PdAuZn (I4mm, no. 107) by PBEsol (remark: without LO-TO splitting) => maximum zone-center phonon frequency (no LO-TO splitting) 204 cm-1